Computed values

We ran PBE0-D3(BJ)//ωB97X-D3(BJ) on gaseous Pd(OH)2 (name: dihydroxopalladium) (remark: the singlet is spin-contaminated, so the true gap is probably about twice this) and found that its electronic energy of the singlet state with respect to the triplet state is 0.15 eV.
When gaseous Co(acac)2⁻ (triplet, anion of: bis(acetylacetonato)cobalt) is calculated with r²SCAN-D4//ωB97X-D3(BJ) (remark: the singlet is spin-contaminated, so the true gap may differ much; a ground state's spin is unsure), the electronic energy of the singlet state with respect to the triplet state is -0.01 eV.
We ran r²SCAN-D4//ωB97X-D3(BJ) on gaseous Se2 (name: diselenium) (remark: the singlet is spin-contaminated, so the true gap is probably about twice this) and found that its electronic energy of the singlet state with respect to the triplet state is 0.24 eV.
We ran ωB97M-V//ωB97X-D3(BJ) on gaseous Ti(NH2)2 (name: diamidotitanium) (remark: the singlet is spin-contaminated, so the true gap is probably about twice this) and found that its electronic energy of the singlet state with respect to the triplet state is 0.32 eV.
When gaseous TiOF⁻ (triplet, anion of: fluorooxotitanium) is calculated with r²SCAN-D4//ωB97X-D3(BJ) (remark: the singlet is spin-contaminated, so the true gap may differ much; a ground state's spin is unsure), the electronic energy of the singlet state with respect to the triplet state is 0.09 eV.
We ran B2GP-PLYP-D3(BJ)//ωB97X-D3(BJ) on gaseous RhCp(NCMe) (name: (acetonitrile)(cyclopentadienyl)rhodium) (remark: the singlet is spin-contaminated, so the true gap is probably about twice this) and found that its electronic energy of the singlet state with respect to the triplet state is 0.18 eV.
We ran PBE0-D3(BJ)//ωB97X-D3(BJ) on gaseous MnH(CO)3 (name: tricarbonylhydridomanganese) (remark: a ground state's spin is unsure) and found that its electronic energy of the singlet state with respect to the triplet state is 0.42 eV and its electronic energy of the quintet relative to the triplet is 0.48 eV.
When gaseous MoF2(OH)⁺ (triplet, cation of: difluoro(hydroxo)molybdenum) is calculated with B2GP-PLYP-D3(BJ)//ωB97X-D3(BJ) (remark: the singlet is spin-contaminated, so the true gap is probably about twice this), the electronic energy of the singlet state with respect to the triplet state is 0.31 eV.
When gaseous Ru(allyl)⁺ (triplet, cation of: (allyl)ruthenium) is calculated with PBE0-D3(BJ)//ωB97X-D3(BJ) (remark: the singlet is spin-contaminated, so the true gap is probably about twice this), the electronic energy of the singlet state with respect to the triplet state is 0.40 eV.
When gaseous WF5⁻ (triplet, anion of: tungsten pentafluoride) is calculated with ωB97M-V//ωB97X-D3(BJ) (remark: the singlet is spin-contaminated, so the true gap is probably about twice this), the electronic energy of the singlet state with respect to the triplet state is 0.24 eV.
We ran B2GP-PLYP-D3(BJ)//ωB97X-D3(BJ) on gaseous Mo(NtBu)(OH)⁻ (triplet, anion of: (tert-butylimido)(hydroxo)molybdenum) (remark: the singlet is spin-contaminated, so the true gap is probably about twice this; spin-contaminated) and found that its electronic energy of the singlet state with respect to the triplet state is 0.27 eV.
We ran r²SCAN-D4//ωB97X-D3(BJ) on gaseous NHBr⁺ (triplet, cation of: bromohydridonitrogen) (remark: the singlet is spin-contaminated, so the true gap may differ much; a ground state's spin is unsure) and found that its electronic energy of the singlet state with respect to the triplet state is 0.15 eV.
We ran B2GP-PLYP-D3(BJ)//ωB97X-D3(BJ) on gaseous ZrI⁻ (triplet, anion of: zirconium monoiodide) (remark: the singlet is spin-contaminated, so the true gap is probably about twice this; spin-contaminated) and found that its electronic energy of the singlet state with respect to the triplet state is 0.34 eV.
When gaseous V(NEtMe)4⁻ (triplet, anion of: tetrakis(ethylmethylamido)vanadium) is calculated with PBE0-D3(BJ)//ωB97X-D3(BJ) (remark: the singlet is spin-contaminated, so the true gap is probably about twice this), the electronic energy of the singlet state with respect to the triplet state is 0.42 eV.
We ran r²SCAN-D4//ωB97X-D3(BJ) on gaseous As(OMe) (name: methoxoarsenic) (remark: the singlet is spin-contaminated, so the true gap is probably about twice this) and found that its electronic energy of the singlet state with respect to the triplet state is 0.27 eV.
When gaseous AgS⁺ (triplet, cation of: silver monosulfide) is calculated with PBE0-D3(BJ)//ωB97X-D3(BJ) (remark: the singlet is spin-contaminated, so the true gap is probably about twice this), the electronic energy of the singlet state with respect to the triplet state is 0.40 eV.
We ran ωB97M-V//ωB97X-D3(BJ) on gaseous Zr(OH)⁻ (triplet, anion of: hydroxozirconium) (remark: the singlet is spin-contaminated, so the true gap is probably about twice this) and found that its electronic energy of the singlet state with respect to the triplet state is 0.29 eV.
When gaseous Mo(PF3)2 (name: bis(trifluorophosphine)molybdenum) is calculated with ωB97M-V//ωB97X-D3(BJ) (remark: a ground state's spin is unsure), the electronic energy of the singlet state with respect to the triplet state is 0.02 eV.
We ran ωB97M-V//ωB97X-D3(BJ) on gaseous WOBr⁻ (triplet, anion of: bromooxotungsten) (remark: the singlet is spin-contaminated, so the true gap is probably about twice this; a ground state's spin is unsure) and found that its electronic energy of the singlet state with respect to the triplet state is 0.36 eV.
When gaseous NbBr4⁻ (triplet, anion of: niobium tetrabromide) is calculated with r²SCAN-D4//ωB97X-D3(BJ) (remark: the singlet is spin-contaminated, so the true gap is probably about twice this), the electronic energy of the singlet state with respect to the triplet state is 0.44 eV.
We ran ωB97M-V//ωB97X-D3(BJ) on gaseous TaH2F (name: fluorodihydridotantalum) (remark: the singlet is spin-contaminated, so the true gap is probably about twice this) and found that its electronic energy of the singlet state with respect to the triplet state is 0.21 eV.
We ran r²SCAN-D4//ωB97X-D3(BJ) on gaseous CrCl3⁺ (triplet, cation of: chromium trichloride) (remark: the singlet is spin-contaminated, so the true gap is probably about twice this) and found that its electronic energy of the singlet state with respect to the triplet state is 0.39 eV.
When gaseous MoOCl(NEt2) (name: chloro(diethylamido)oxomolybdenum) is calculated with B2GP-PLYP-D3(BJ)//ωB97X-D3(BJ) (remark: the singlet is spin-contaminated, so the true gap may differ much; a ground state's spin is unsure), the electronic energy of the singlet state with respect to the triplet state is 0.08 eV.
We ran ωB97M-V//ωB97X-D3(BJ) on gaseous Ni(O)H⁺ (triplet, rearranged, cation of: hydridooxonickel) (remark: the singlet is spin-contaminated, so the true gap is probably about twice this) and found that its electronic energy of the singlet state with respect to the triplet state is 0.50 eV.
We ran ωB97M-V//ωB97X-D3(BJ) on gaseous Nb(OEt)2⁺ (triplet, cation of: diethoxoniobium) (remark: the singlet is spin-contaminated, so the true gap is probably about twice this) and found that its electronic energy of the singlet state with respect to the triplet state is 0.35 eV.
When gaseous TiOBr⁻ (triplet, anion of: bromooxotitanium) is calculated with ωB97M-V//ωB97X-D3(BJ) (remark: the singlet is spin-contaminated, so the true gap is probably about twice this), the electronic energy of the singlet state with respect to the triplet state is 0.13 eV.
We ran B2GP-PLYP-D3(BJ)//ωB97X-D3(BJ) on gaseous RhOCl (name: chlorooxorhodium) (remark: the singlet is spin-contaminated, so the true gap is probably about twice this) and found that its electronic energy of the singlet state with respect to the triplet state is 0.42 eV.
We ran PBE0-D3(BJ)//ωB97X-D3(BJ) on gaseous Ge(NH2)⁻ (triplet, anion of: amidogermanium) (remark: the singlet is spin-contaminated, so the true gap is probably about twice this) and found that its electronic energy of the singlet state with respect to the triplet state is 0.18 eV.
When gaseous TiH2 (name: titanium dihydride) is calculated with r²SCAN-D4//ωB97X-D3(BJ) (remark: the singlet is spin-contaminated, so the true gap is probably about twice this), the electronic energy of the singlet state with respect to the triplet state is 0.44 eV.
We ran B2GP-PLYP-D3(BJ)//ωB97X-D3(BJ) on gaseous IrOF4⁻ (triplet, anion of: tetrafluorooxoiridium) (remark: the singlet is spin-contaminated, so the true gap is probably about twice this) and found that its electronic energy of the singlet state with respect to the triplet state is 0.27 eV.
When gaseous Ru(CO) (name: carbonylruthenium) is calculated with PBE0-D3(BJ)//ωB97X-D3(BJ) (remark: the singlet is spin-contaminated, so the true gap is probably about twice this), the electronic energy of the singlet state with respect to the triplet state is 0.34 eV.
We ran B2GP-PLYP-D3(BJ)//ωB97X-D3(BJ) on gaseous TiEtCl2⁻ (triplet, rearranged, anion of: dichloro(ethyl)titanium) (remark: the singlet is spin-contaminated, so the true gap is probably about twice this) and found that its electronic energy of the singlet state with respect to the triplet state is 0.28 eV.